We ran PET-OMat-S (machine-learned potential) on Ce2GaSb4As (I4mm) (-2.4% biaxial strain in the (001) plane) and found that its energy relative to the unstrained cell is 11.04 meV/atom and its mean in-plane stress, positive in tension is -2.857 GPa. We ran rigid-ion Morse (force field) on ordered Ge0.25Si0.75O2 (C2) (ε_biax = -2.25% in the (001) plane) and found that its energy relative to the unstrained cell is 2.182 meV/atom and its mean in-plane stress, positive in tension is -1.198 GPa. When ZrPtS4 (P2/m) (ε_biax = -4.5% in the (100) plane) is calculated with PBE+D3(BJ), the energy relative to the unstrained cell is 38.85 meV/atom and the mean in-plane stress, positive in tension is -7.387 GPa. When ordered In0.5Ga0.5S0.5Se0.5 (P-6m2) (ε_biax = +1.5% in the (0001) plane) is calculated with r2SCAN+D4, the energy relative to the unstrained cell is 3.760 meV/atom and the mean in-plane stress, positive in tension is 1.533 GPa. We ran PET-MAD-S 1.6 (machine-learned potential) on ordered Sn0.1Si0.9 (R3m) ([11-20]–[0001] shear strain: +0.75%) and found that its energy relative to the unstrained cell is 0.204 meV/atom and its shear stress is 0.345 GPa. We ran GGA-PBEsol on NiGe2 (Cmce) (+2% biaxial strain in (001), no Poisson relaxation) (remark: doubtful) and found that its energy relative to the unstrained cell is 10.09 meV/atom. We ran SevenNet-l3i5 (machine-learned potential) on stannite-type Cu2HgSnSe4 (+3% uniaxial strain parallel to [001]) and found that its energy relative to the unstrained cell is 2.224 meV/atom and its uniaxial stress, positive in tension is 0.966 GPa. We ran GGA-PBEsol on orthorhombic BaTiO3 (ε_biax = +2% in the (001) plane) and found that its energy relative to the unstrained cell is 10.06 meV/atom and its mean in-plane stress, positive in tension is 6.423 GPa. When BaAg2SnSe4 (I222) (uniaxially strained by +3% along [001], zero transverse strain) is calculated with MACE-MPA-0+D3(BJ) (machine-learned potential), the energy relative to the unstrained cell is 3.177 meV/atom and the uniaxial stress, positive in tension is 1.221 GPa. We ran PBE+D3(BJ) on Pb2Zn3P2O2 (I4/mmm) (-2.4% uniaxial strain parallel to [100]) and found that its energy relative to the unstrained cell is 3.693 meV/atom and its uniaxial stress, positive in tension is -3.025 GPa. When ordered Cd0.5Mg0.5CS3 (R-3) (ε_biax = +0.5% in the (0001) plane) is calculated with PET-MAD-S 1.6 (machine-learned potential), the energy relative to the unstrained cell is 0.321 meV/atom and the mean in-plane stress, positive in tension is 0.540 GPa. We ran r2SCAN+D3(BJ) on Ag5PS4I2 (Amm2) (ε_biax = +1% in the (001) plane) and found that its energy relative to the unstrained cell is 0.688 meV/atom and its mean in-plane stress, positive in tension is 0.472 GPa.